Formula  Symmetry  Case  Functional  Remark  Result
the gas-phase ligand exchange Ta(CH3)3Cl2 + Zn(C2H5)2 → Ta(C2H5)(CH3)3Cl + Zn(C2H5)Cl  -  -  PBE0-D3(BJ) on a saddle from the learned potential OrbMol-v2  not checked against measurements; DFT didn't confirm this saddle  electronic energy of the singlet transition state relative to the separated reactants 18.9 kJ mol⁻¹
polar orthorhombic (Pca21) HfO2 with Al on 3.12% of the cation sites, Y on 3.12% of the cation sites and compensating vacancies on 1.56% of the O sites  -  stress-free, one quasi-random Hf30AlYO63 cell, uniform polarization reversal through the tetragonal structure  GGA-PBEsol  not checked against measurements; the tetragonal structure is distorted  polarization switching barrier 56.3 meV per formula unit; energy of the polarization-reversed state with respect to the starting state, for a fixed dopant arrangement 8.2 meV per formula unit; P_sp (half the switching charge along c) 48.5 μC/cm²
(Li, Si)-codoped w-AlN with Li on 8.33% and Si on 16.7% of cation sites  -  stress-free, one quasi-random Al36Si8Li4N48 cell  LDA  the same calculation in HSE06 missed its lab check  theoretical VBM–CBM gap (counting any defect levels) 2.67 eV
fluorinated (-111) facet of m-HfO2 (θ_F = 18.3 nm⁻²)  -  C atom (bonded to 3 H and C; one of 6 alike) of intact adsorbed SiH2(NHtBu)2, coverage 0.76 per nm²  r2SCAN ΔSCF on r2SCAN+rVV10 geometries  not checked against measurements; the surface is metastable, as it has a lower form; a bond of the surface opens  core-level C 1s binding-energy shift (relative to C bonded to 3 H and C in gaseous SiH2(NHtBu)2) -0.19 eV; initial-state part of the C 1s shift (relative to C bonded to 3 H and C in gaseous SiH2(NHtBu)2) 0.69 eV; final-state (screening) part of the C 1s shift (relative to C bonded to 3 H and C in gaseous SiH2(NHtBu)2) -0.88 eV
non-crystalline Ga-Zn oxide of metal composition Ga:Zn = 2:1  -  O atom (bonded to 2 Ga and 1 Zn; 3.18 Å from the defect) at interstitial H (charge -1; as H on metal; nearest metals Zn at 1.7 Å, Ga at 1.7 Å, Ga at 2.8 Å, Ga at 3.0 Å and Ga at 3.4 Å)  HSE06 on r2SCAN geometries  such values missed their lab check; a learned potential made the glass; usually not the lowest form at this charge  ¹⁷O NMR quadrupolar coupling parameter C_Q 5.48 MHz
rutile SnO2  P42/mnm, No. 136  Hg_Sn defect, charge 0, spin 1, about D2h symmetry, nucleus: O with 2 Sn at 2.04 to 2.05 Å and 1 Hg at 2.17 Å, 2.17 Å from the atom with the most spin, mean of 4 alike  PBEsol on HSE06 geometries  -  isotropic ¹⁷O hyperfine constant A_iso -22.2 MHz; ¹⁷O dipolar hyperfine coupling T (A∥ = a_iso + 2T) -17.8 MHz; ¹⁷O NQCC 8.37 MHz; spin-up minus spin-down electron count in the atom's Voronoi cell 0.223 electrons
Al_Si substitution at the coincidence-site-lattice interface between tetragonal MoSi2(110) and β-Si3N4(0001)  -  substituting for Si 1.0 Å from the interface plane, one solute atom per 0.53 nm², matched at 3:1 surface cells, rotated by 29.9°, Si3N4 strained by 3.1% and 2.8%  r²SCAN  not checked against measurements; an idealized interface, with no sites tried inside the Si3N4  solute binding energy relative to a substitutional site in bulk MoSi2, negative if bound 0.00 eV
SiO2(101) (α-cristobalite, 4.9 single silanols/nm²)  -  band of the O-H stretch of weakly hydrogen-bonded OH bonded to Mg and Si (one mode per cell) at the reacting site after the step Mg-O-H* + Hf(NMe2)4 → Mg-O-Hf(NMe2)3* + HNMe2 (earlier: MgCp2 binds at O-H and loses Cp as CpH, then H2O replaces the grafted group's Cp with OH, releasing CpH), 1.6 nm² cell  GGA-PBEsol  not checked against measurements; the product may have lower forms; rough, from few k-points  IR intensity per cell summed over both in-plane directions 670 km/mol
zincblende Si0.5Ge0.5  F-43m, No. 216  (O_i–F_i) defect complex, an ordered alloy, charge 0, spin 1/2, about Cs symmetry  r2SCAN on HSE06 geometries  this charge is never the stable one; sensitive to the k-mesh  total spin population on the F atoms 0.01 electrons; total spin population on the Ge atoms 0.61 electrons; total spin population on the O atoms 0.04 electrons; total spin population on the Si atoms 0.33 electrons
gaseous VCl3(NEt2)⁻  -  triplet, anion of: trichloro(diethylamido)vanadium  PBE0-D3(BJ)//ωB97X-D3(BJ)  the singlet is spin-contaminated, so the true gap is probably about twice this  S–T gap E_singlet − E_triplet (without ZPVE) 0.53 eV
non-crystalline In–Ga–Zn oxide with [In]:[Ga]:[Zn] = 3:1:2  -  nearest metal to an H on metal at an O vacancy holding two H (charge 0)  LAK ΔSCF on r2SCAN geometries  not checked against measurements; a learned potential made the glass; some sites include a lasting rearrangement of the glass  site-averaged In 3d CLS (8 In sites, site BE minus mean In BE in the defect-free film) 0.12 eV; In 3d XPS binding-energy shift from the element's average in the defect-free film (lowest of 8 sites occupied by In) -0.20 eV; In 3d core-level binding energy shift relative to the In average in the defect-free film (maximum over 8 sites where the atom is In) 0.45 eV; intersite spread in the chemical shift of the In 3d photoelectron binding energy (1σ, restricted to the 8 sites where that atom is In) 0.20 eV; ΔBE(In 3d) vs. the defect-free film's In mean, avg. of the 3 sites bonded to 4 O + 1 H 0.14 eV; ΔBE(In 3d) vs. the defect-free film's In mean, avg. of the 3 sites bonded to 5 O + 1 H 0.17 eV
Au interstitial in hydrogenated amorphous silicon carbonitride (a-SiCN:H, 39 at.% H)  -  mean over cells' lowest sites  r2SCAN+rVV10 on r2SCAN geometries  not checked against measurements; the glass is a bond-switching model; charge or spin leaves the guest in some cells; a charge between them is left out, as it didn't stay on the guest; inside a band  transition level (3+/+) above E_v -0.55 eV